## MgZnCd2O4 [Cmc21]
MACE-MPA-0 (machine-learned potential) results
energy of formation: -1.65 eV/atom

## Al₂Ga₃PAs₄ [Cm, monoclinic]
PBEsol results
energy of formation: -0.39 eV/atom

## PbSnO2 [I-4m2], sheet, 1 layer
MACE-MPA-0 (machine-learned potential) results
remark: doubtful: it includes the strain energy of another functional's geometry
energy of formation: -1.33 eV/atom

## MoSeTe [R3m, rhombohedral]
SevenNet-0+D3(BJ) (machine-learned potential) results
energy of formation: -0.51 eV/atom